Simulation summary

When interstitial oxygen near the interface between amorphous Al₂O₃ and the underlying amorphous In₃GaZn₂O₈ (2.4 Å from interface 1 inside amorphous In₃GaZn₂O₈, coordinated by 2 Ga + 1 O in the +2 charge state and by 2 Ga + 1 Zn in the -2 state) is calculated with HSE (remark: one site in one model; the defect moves or rebonds away from this site; this method missed its lab check; includes rebonding), the vertical level above valence band of amorphous In3GaZn2O8 (charge +1 to 0) is 2.82 eV, the relaxation energy after the vertical transition (charge +1 to 0) is 1.71 eV and the mass-weighted displacement ΔQ between the charge states (+1/0) is 5.2 amu^½ Å.